First-principles data

GaAl4P5 (Imm2); PBEsol; isotropic aggregate VP 7.425 km/s; polycrystalline transverse sound velocity 4.168 km/s; θD from elastic constants 505.4 K
rock-salt AlP; PET-OMat-S (machine-learned potential); isotropic aggregate VP 7.513 km/s; polycrystalline transverse sound velocity 4.261 km/s; θD from elastic constants 557.2 K; vs experimental value: AlP (F-43m): Debye temperature = 687 K (300 K)
In1 O3 Sc1 (R3c); PBE; isotropic aggregate VP 6.768 km/s; polycrystalline transverse sound velocity 3.513 km/s; θD from elastic constants 503.4 K
Al2 As4 B3 P1 (Cm); PET-MAD-S 1.6+D3(BJ) (machine-learned potential); isotropic aggregate VP 6.878 km/s; polycrystalline transverse sound velocity 4.184 km/s; θD from elastic constants 542.5 K
Al6 As5 P1 (Cm); PET-OMat-S (machine-learned potential); isotropic aggregate VP 6.045 km/s; polycrystalline transverse sound velocity 3.465 km/s; θD from elastic constants 402.5 K
C6 Ge5 Sn1 (P31m); PET-OMAD-S+D3(BJ) (machine-learned potential); isotropic aggregate VP 7.494 km/s; polycrystalline transverse sound velocity 4.595 km/s; θD from elastic constants 654.5 K
B6 N1 P5 (P31m); MACE-MPA-0 (machine-learned potential); isotropic aggregate VP 9.886 km/s; polycrystalline transverse sound velocity 5.768 km/s; θD from elastic constants 852.4 K
SrBiSbO6 (P312); r2SCAN; isotropic aggregate VP 4.898 km/s; polycrystalline transverse sound velocity 2.638 km/s; θD from elastic constants 353.3 K